Simulation summary

Task: estimate the SCAN result for ordered InSb0.75As0.25 (Cm, No. 8) (remark: doubtful: it includes the strain energy of another functional's geometry).
Answer: heat of formation -0.2 eV/atom